Calculated properties

PET-MAD-S 1.6+D3(BJ) (machine-learned potential) predicts that ScCuF4 in R-3m has a formation energy from the elements of -3.12 eV atom⁻¹.
r²SCAN gives Sr2MgB2Se6 in C2/m (remark: doubtful: it includes the strain energy of another functional's geometry) a formation energy from the elements of -1.13 eV atom⁻¹.
GGA-PBE gives ZrTiSi2 in Pmc21 a formation energy from the elements of -0.82 eV atom⁻¹.
SevenNet-0 (machine-learned potential) gives CaScGaC2 in P-4m2 a formation energy from the elements of 0.72 eV atom⁻¹.